DFT results

Task: estimate the PET-OMat-S (machine-learned potential) result for SnSi<sub>2</sub>Ge<sub>3</sub> [Imm2].
Answer: V/N 24.3 A^3/atom

Task: estimate the LDA result for GaSb.
Answer: V/N 27.8 A^3/atom